First-principles data

We ran r2SCAN-D4//ωB97X-D3(BJ) on the gas-phase dissociative electron attachment e⁻ + Co(NH2)2 → Co(NH2)⁻ + NH2 (remark: not checked against measurements) and found that its thermochemical threshold at 0 K is 2.47 eV. When the H_i-Mg_Si associate in quartz (SiO2) in P3221 (total magnetization (μB): 0 for q = +1, 1 for q = 0, metastable minimum for q = +1) is calculated with r²SCAN (remark: it has rearranged away from the named sites; such energies were too low in their lab check), the vertical emission energy for radiative capture of an electron by the defect in charge state +1 is 1.53 eV and the vertical photoionisation energy for hole release from charge state +1 is 5.07 eV. When the Σ11 (995)/(-3 -3 13)[1-10] asymmetric tilt grain boundary in fcc Rh is calculated with GGA-PBEsol (remark: the same calculation in r2SCAN missed its lab check; a lower structure may exist; may depend on the cell's size), the grain-boundary energy, γGB is 1.219 J/m^2. We ran GGA-PBEsol on an ordered alloy with Ga on 1 of 6 Al sites in AlN in P63mc (wurtzite structure, neutral Al5GaN6 cell of symmetry P31m, in tension along [0001], other stresses relaxed) (remark: not checked against measurements; earlier instabilities weren't tested) and found that its theoretical tensile strength, taken at the first true-stress peak is 39.5 GPa, its engineering strain corresponding to the ideal tensile strength is 15 % and its relative change in theoretical tensile strength σth vs. the pure host is -3.8 %. When the O_i-C_Al associate in sapphire (Al2O3) (charge -1, C1 symmetry, local vibrational mode: the 3rd highest of 3) is calculated with PBEsol at r2SCAN's lattice (remark: its lab check passed, but had no case like this), the harmonic vibrational frequency is 921 cm-1. We ran r²SCAN on a Zn atom (bonded to 4 O; 3.73 Å from the defect) at an O vacancy holding one H (charge +1; as H on metal; the missing O was bonded to 2 In and 1 Zn; nearest metals In at 2.1 Å, Zn at 2.5 Å, In at 2.6 Å, Zn at 2.9 Å and Zn at 3.7 Å) in amorphous InGaZnO4 with a low mass density of 4.75 g cm⁻³ (remark: such values missed their lab check; a learned potential made the glass; the sign means little, as η is near 1) and found that its ⁶⁷Zn C_Q is -15.8 MHz and its asymmetry parameter of the nuclear quadrupole interaction is 0.94. We ran PBE0-D3(BJ)//ωB97X-D3(BJ) on gaseous Ru(OMe)2 (name: dimethoxoruthenium) and found that its Eel(S = 1) − Eel(S = 2) is 0.47 eV. We ran r2SCAN+rVV10 on CH2F2 adsorbed on Ir(111)-(2×2)-O with 0.25 ML O in fcc hollows (not dissociated, surface concentration 0.98E14 cm-2) and found that its E_def,surf is 0.01 eV, its E_def(adsorbate) is 0.01 eV, its interaction energy (E_int) of the distorted fragments, adsorbate and surface is -0.42 eV, its nonlocal dispersion component of E_ads is -0.23 eV, its ZPE change on adsorption is 0.02 eV and its highest harmonic wavenumber of the adsorbate is 3135 cm-1. We ran ωB97M-V//ωB97X-D3(BJ) on the gas-phase dissociation SiMe(OEt)⁻ → Si(OEt) + CH3⁻ (remark: not checked against measurements; more diffuse functions might bind the anion more; the ion is at best metastable) and found that its fragmentation energy at 0 K is 3.16 eV. When interstitial Mo in 4H-SiC in P63mc (4H polytype, neutral, 1e20 defects/cm³) is calculated with PBEsol (partly with r2SCAN force constants) + T-matrix and Boltzmann transport (remark: the same calculation in r2SCAN missed its lab check; from a small supercell, whose images affect the defect strongly; the force constants are rough), the κ_lat perpendicular to c at 300 K is 145 W/m·K and the c-axis lattice thermal conductivity κL at 300 K is 134 W/m·K. When the reaction O-H* + MoCl5 → O-MoCl4* + HCl at a full inhibitor layer of butanethiol (bound by BuSH + OH* → C4H9S* + H2O; 3.3 per nm²) on a-HfO2 slab with 6.7 surface OH per nm² (10 Pa gas pressure, 1.19 nm² cell) is calculated with transition-state theory on optB88-vdW//r2SCAN+rVV10 (remark: not checked against measurements; from a constrained structure, not a true saddle; one patch of a glass that a learned potential made; the products lie above the transition state; with estimated vibrations), the log10(r_net / s⁻¹) per site at 250 °C, competing reactions neglected is -2.5, the log10(r_net / s⁻¹) per site at 400 °C, competing reactions neglected is -1.9 and the log10(r_net / s⁻¹) per site at 550 °C, competing reactions neglected is -1.9. We ran RPBE//rev-vdW-DF2 on the reaction AlH3(N(CH3)3)* → AlH3* + N(CH3)3* on Al-terminated RuAl(100) precovered with 14.9 Al per nm² (supercell area of 1.07 nm²) (remark: a bond is so stretched that an adsorbate may be little more than its pieces; an adsorbed state may be short-lived; the barrier may be far too high, as the path may not begin at the reactant's lowest pose; the layer is metastable; only an estimate, as no saddle converged) and found that its ETS − EIS, with the adsorbed reactant as initial state is 0.47 eV. When fluorine trapped by the copper vacancy in CuAl2 in I4/mcm (F adjacent to 2 Al) is calculated with RPBE on rescaled r2SCAN geometries (remark: not checked against measurements; a site further from the vacancy may bind it more), the binding energy Eb between the vacancy and the F interstitial (zero-point vibrations omitted, positive if binding is favourable) is -0.07 eV and the vacancy trap binding energy for the fluorine interstitial (attraction positive, r2SCAN ZPVE included) is -0.07 eV. We ran TASK on r2SCAN geometries on In2O3 (space group Ia-3) with 6.25% of the In atoms replaced by Nb (1.9×10²¹ cm⁻³) (ordered neutral dopants, site CN = 6 (O neighbors), undoped-host lattice (r2SCAN), site sym. 2, w/o SOC) (remark: not checked against measurements; another form is close in energy, and other methods may prefer it) and found that its mean energy of the lowest majority-spin Nb d level in the conduction band (above the valence band edge) is 3.86 eV, its bottom of the lowest majority-spin Nb d level in the conduction band (above the valence band edge) is 3.71 eV, its top of the lowest majority-spin Nb d level in the conduction band (above the valence band edge) is 4.00 eV, its occupancy f of the lowest Nb-d level in the CB (majority spin) is 100 % and its share on Nb of the lowest majority-spin Nb d level in the conduction band is 71 %. When a Mo atom (in Cl2HMoO; bonded to O, H and 2 Cl, and to Si of the surface) of reacted MoO2Cl2 (split into Cl2HMoO (with H from the slab, on Si) and O (on Si)) on H-terminated Si(100)-(2×1) (one H per dimer atom) (areal coverage of 0.85 per square nanometer) is calculated with r2SCAN+rVV10 (remark: other products may be lower), the d(Mo–O) is 1.66 Å, the d(Mo–H) is 1.70 Å, the d(Mo–Cl) is 2.27 Å, the Mo–Si bond length to the surface is 2.54 Å and the Δz above the uppermost heavy atom of the adsorbate-free surface is 2.2 Å. When the gas-phase dissociation TaCl3(OMe)⁻ → TaCl3⁻ + OCH3 is calculated with ωB97M-V//ωB97X-D3(BJ) (remark: not checked against measurements; spin-contaminated; a ground state's spin is unsure), the fragmentation energy at 0 K is 4.76 eV. We ran ωB97M-V//ωB97X-D3(BJ) on gaseous nPrCHO (name: butanal) and found that its IP_vert is 9.91 eV and its adiabatic ionisation potential (AIP) is 9.70 eV. We ran B2GP-PLYP-D3(BJ)//ωB97X-D3(BJ) on the gas-phase ion-pair formation e⁻ + SiH3CH2SiH2Me → SiH3CHSiH2CH3⁺ (rearranged) + H⁻ + e⁻ (parent molecule: 1,3-disilabutane) (remark: not checked against measurements) and found that its thermochemical threshold at 0 K is 9.57 eV. When a wurtzite ZnO (0001) slab model (space group P63mc, 3 cation layers, no substrate) (2×2 lateral supercell (A = 36 Å²), F⁻ anions added on the positive polar face and H⁺ cations on the negative one, 2 per face) is calculated with PBEsol on r2SCAN+rVV10 geometries (remark: not checked against measurements; rough, as the bare film leaves this phase), the formation energy per pair of surface charges from the clean film and HF (negative when energetically favoured) is -1.342 eV. When hydrogen trapped by the hafnium vacancy in HfN in Fm-3m (H neighboring 1 N, incl. Hf vacancy formation, μ_H from H2(g), μ_Hf from pure Hf) is calculated with PBEsol on rescaled r2SCAN geometries (remark: not checked against measurements), the solution energy without ZPE correction is 2.99 eV and the solution energy including r2SCAN zero-point energy is 3.14 eV. We ran ωB97M-V//ωB97X-D3(BJ) on the gas-phase dissociative ionization e⁻ + AlMe2(CH2Ph) → AlMe2⁺ + CH2Ph + 2 e⁻ (remark: not checked against measurements) and found that its thermochemical threshold at 0 K is 9.14 eV. When the 96 O atoms in amorphous In-Ga-Zn oxide (In:Ga:Zn = 5:1:3) (defect-free, quenched sample 2) is calculated with LAK on r2SCAN geometries (remark: such values missed their lab check; a learned potential made the glass), the all-site mean magnitude of C_Q (e²qQ/h) for ¹⁷O is 2.91 MHz, the mean absolute value of C_Q (e²qQ/h) for ¹⁷O at the 31 sites bound to 3 metal centres is 4.23 MHz, the mean absolute value of C_Q (e²qQ/h) for ¹⁷O at the 61 sites bound to 4 metal centres is 2.32 MHz and the mean absolute value of C_Q (e²qQ/h) for ¹⁷O at the 4 sites bound to 5 metal centres is 1.68 MHz. We ran RPBE//rev-vdW-DF2 on the reaction Ru(CH2CHCH2)2(cod)* → Ru(CH2CHCH2)(CH2CCH2)(cod)* + H* on Ru(0001) (cod: 1,5-cyclooctadiene) (remark: this method puts whole depositions too far uphill; a bond is so stretched that an adsorbate may be little more than its pieces) and found that its reaction energy at infinite separation of the adsorbed species is -0.76 eV. When rutile TiO2 with 1 Ti replaced by Mg and 1 oxygen vacancy in a supercell of 8 formula units (energetically most favorable arrangement found, stress-free monoclinic cell (Cm)) is calculated with GGA-PBEsol (remark: not checked against measurements), the wavenumber of the lowest-lying optic mode at the Brillouin-zone centre (23-atom cell, no LO–TO splitting) is 33 cm-1 and the ω_max(Γ) (optical modes, 23-atom cell, no LO-TO splitting) is 846 cm-1. When interstitial Zn in ferroelectric LiNbO3 in R3c is calculated with HSE (remark: a lower state may be missing; the host's gap is unsure; the guest may have taken a host atom's site; this method missed its lab check), the trap level Et − Ev (+/2+) is 4.56 eV and the trap depth Ec − Et (+/2+) is 0.67 eV. We ran harmonic transition-state theory on r2SCAN+rVV10//rev-vdW-DF2 on the dissociation of adsorbed CHCHCHO into adsorbed CHCHCH and O on Cu(111) (remark: the same calculation in rev-vdW-DF2 missed its lab check on barriers) and found that its log10 of the forward rate coefficient in s⁻¹ at 200 °C is -2.2, its log10 of the forward rate coefficient in s⁻¹ at 300 °C is 0.4, its log10 of the forward rate coefficient in s⁻¹ at 400 °C is 2.2 and its common logarithm of the rate constant of the back reaction in s⁻¹ per site, at 300 °C and unit coverages is 3.4. When an isolated pair of neutral Ta and Os atoms (lowest electronic state found, positive if the Os end is positive) is calculated with scalar-relativistic r2SCAN, the electric dipole moment at an internuclear distance of 1.6 Å is -0.99 D, the electric dipole moment at an internuclear distance of 1.8 Å is -1.34 D and the electric dipole moment at an internuclear distance of 2 Å is -1.68 D. When the reaction Ir(acac)2* → Ir(CH3C(O)CHC(CH2)O)(acac)* + H* on Al/Ir-terminated IrAl(110) (acac: acetylacetonate) is calculated with harmonic transition-state theory on rev-vdW-DF2 (remark: this method missed its lab check on barriers), the log10 of the forward rate coefficient in s⁻¹ at 200 °C is 9.6, the log10 of the forward rate coefficient in s⁻¹ at 300 °C is 10.1, the log10 of the forward rate coefficient in s⁻¹ at 400 °C is 10.5 and the common logarithm of the rate constant of the back reaction in s⁻¹ per site, at 300 °C and unit coverages is 3.0. When O vacancy with added N near the amorphous Al2O3/amorphous InGa3Zn2O8 interface (0.4 Å from interface 2 on the amorphous Al2O3 side) is calculated with r²SCAN (remark: one site in one model; includes a wider rearrangement of the stack; the same calculation in HSE06 missed its lab check), the +3/+2 CTL referenced to the VBM of amorphous InGa3Zn2O8 is 0.85 eV, the +2/+1 CTL referenced to the VBM of amorphous InGa3Zn2O8 is 1.24 eV and the +1/-1 CTL referenced to the VBM of amorphous InGa3Zn2O8 is 1.60 eV. We ran optB88-vdW//rev-vdW-DF2 on the step in which adsorbed CH3C(CH2)CH2 and adsorbed O react to give adsorbed CH3C(CH)CH2 and adsorbed OH on W(110) (remark: the same calculation in rev-vdW-DF2 missed its lab check) and found that its activation barrier with respect to the separately adsorbed reactants is 1.45 eV. When aqueous [Al(C7H5O2)(H2O)5]²⁺ (octahedral, singlet, ligand bound by 1 carboxyl O; ligand, in any protonation state: benzoate) is calculated with ωB97M-V/SMD//B3LYP-D4 with 12 explicit outer waters, the combined IAO charge of all outer-sphere H2O molecules is 0.72 e. When solid Ga2(C2H4S2)2(Me)2 (C2H4S2 has SMILES [S-]CC[S-]) (molecular crystal, SG P-1, 1 f.u./primitive cell) is calculated with r2SCAN-D4//rev-vdW-DF2 (remark: the same calculation in rev-vdW-DF2 missed its lab check on differences between like compounds; melting and decomposition are ignored; this method overstates metal-organics' vapor pressures, on average over tenfold; a free molecule has an imaginary mode), the log10 of the vapor pressure in Pa at 25 °C is -5.0, the log10 of the vapor pressure in Pa at 125 °C is 0.5, the log10 of the vapor pressure in Pa at 175 °C is 2.3, the log10 of the vapor pressure in Pa at 225 °C is 3.7 and the sublimation temperature at 1 Torr vapor pressure is 443 K.